Calculations on the (As_Si + Cl_C) complex in 4H-silicon carbide [P63mc, #186] (4H polytype, charge 0, Cs symmetry, atom: the defect's Cl, with 3 Si as neighbours) with HSE06 at r2SCAN's lattice yield an Einstein frequency along the stiffest axis (all other atoms fixed) of 309 cm-1.